DFT results

Compound, Symmetry, Theory, Calculated band gap [eV]
CsRbLi2BrCl3, Cm, hybrid DFT (HSE06), 5.75